Computed values

clean (110)-oriented In0.5Ga0.5As surface, P atom (bonded to 3 H, and to Ga of the surface) of intact adsorbed PH3, coverage 0.69 per nm² / HSE06 ΔSCF on r2SCAN+rVV10 geometries (remark: its lab check passed, but had no case like this; the alloy is an ordered stand-in) / binding energy Eb of the phosphorus 2p3/2 level with respect to the vacuum level of the surface without adsorbates (calibrated to one measured line) 136.26 eV
clean Cu(111), P atom (bonded to 4 O) of intact adsorbed PO(OMe)3, coverage 1.14 per nm² / PBEsol ΔSCF on r2SCAN+rVV10 geometries (remark: its lab check passed, but had no case like this; the hole is probably overscreened in this small cell) / P 2p3/2 binding energy (referenced to the Fermi level, calibrated to one measured line) 134.40 eV
bare InP(110), surface P atom (bonded to 2 F and N of the adsorbate; 0.8 Å above the adsorbate-free surface's top heavy atom) beside reacted NF3 (split into N (on In and P), 2 × F (on P) and F (on In)), coverage 0.68 per nm² / r2SCAN ΔSCF on r2SCAN+rVV10 geometries (remark: its lab check passed, but had no case like this; other products may be lower) / binding energy Eb of the phosphorus 2p3/2 level with respect to the vacuum level of the surface without adsorbates (calibrated to one measured line) 137.71 eV / binding energy offset of the phosphorus 2p3/2 photoemission peak from the substrate's own peak 4.39 eV / initial-state term of ΔEB(P 2p3/2) relative to the substrate line 2.57 eV / final-state term of ΔEB(P 2p3/2) relative to the substrate peak 1.82 eV